Simulation summary

CdKCl$_{2}$Br in P4/mmm by HSE06 -> lattice constant a 5.206 Å, lattice constant c 5.540 Å, density 3.344 g/cm³, mean distance to the nearest neighbour 2.852 Å, mean distance from K to its 12 nearest neighbours 3.761 Å
ZnCdPbMgTe$_{4}$ in P2/m, on the lattice of MgPbCdSnTe4 by r²SCAN -> mean distance to the nearest neighbour 2.953 Å, mean distance from the Zn site to its 6 nearest neighbours 3.096 Å
platinum palladium silicide (PtPdSi$_{4}$) in P4/mmm, at 15 GPa by MACE-MPA-0 (machine-learned potential) (remark: doubtful: it relaxed to a cell whose proportions differ from the given one's by over 8%) -> volume 15.1 Å³ per atom
Ba-Y-Ag compound BaY$_{2}$Ag$_{3}$ in P4/mmm by HSE06 -> lowest optical phonon at the zone centre (negative if imaginary) 47.56 cm⁻¹
HfZr2Ni3 in P4/mmm by MS0 -> volume 15.9 Å³ per atom
Si5C2Ge2Sn in R3m by PET-MAD-S 1.6 (machine-learned potential) -> lowest optical phonon at the zone centre (negative if imaginary) 42.49 cm⁻¹
Ti-Cu compound Ti$_{3}$Cu$_{4}$ in I4/mmm by MS-B86bl -> net moment 0.06 μB per atom
zinc hafnium tin oxide (Zn$_{2}$HfSnO$_{6}$) in P2$_{1}$/c by B3LYP (remark: doubtful: it includes the strain energy of another functional's geometry) -> energy of mixing from ZnHfO3 and ZnSnO3 in the Pnma structure -0.507 meV/atom